Computed values

Task: estimate the r²SCAN result for AlGa2In2P5 (space group I-4m2).
Answer: hole mass (harmonic mean over directions) 0.245 m_e

Q: What does rev-vdW-DF2 give for TiZrHfSeS5 (space group Cm)?
A: The hole mass (harmonic mean over directions) is 0.287 m_e.

Q: What does rMS-RPBEl give for Mg5Se2Te3 (space group I-4m2) (remark: doubtful)?
A: The hole mass (harmonic mean over directions) is 0.601 m_e.

Q: What does GGA-PBEsol give for Ga2In3AsP4 (space group Imm2)?
A: The hole mass (harmonic mean over directions) is 0.123 m_e, the shear modulus (Hill average) is 36.48 GPa, the Young's modulus (Hill average) is 93.29 GPa, the Poisson's ratio (Hill average) is 0.279 and the Vickers hardness (empirical estimate) is 5.509 GPa.

Q: What does GGA-PBEsol give for MoMg3As4 (space group Pmn21) (remark: doubtful)?
A: The hole mass (harmonic mean over directions) is 0.665 m_e.

Q: What does v2-sregTM give for In2GaScS6 (space group Pm) (remark: doubtful)?
A: The hole mass (harmonic mean over directions) is 0.856 m_e.

Task: estimate the TASK result for Be4CsP3 (space group P4/mmm).
Answer: hole mass (harmonic mean over directions) 0.349 m_e

Q: What does BEEF-vdW give for ZnCd6S7 (space group R3m)?
A: The hole mass (harmonic mean over directions) is 0.357 m_e.

Q: What does r²SCAN give for Sn3Pb2MgTe6 (space group C2/m)?
A: The hole mass (harmonic mean over directions) is 0.161 m_e.

Q: What does GGA-PBEsol give for GaPtZrLi (space group F-43m)?
A: The hole mass (harmonic mean over directions) is 0.681 m_e, the shear modulus (Hill average) is 70.15 GPa, the Young's modulus (Hill average) is 180.9 GPa, the elastic constant C11 is 195.7 GPa and the elastic constant C12 is 117.4 GPa.

Task: estimate the GGA-PBEsol result for Sc4Te3SeS3 (space group C2) (remark: doubtful).
Answer: hole mass (harmonic mean over directions) 0.361 m_e

Task: estimate the r²SCAN result for SnInCuTe4 (space group I-4).
Answer: hole mass (harmonic mean over directions) 0.212 m_e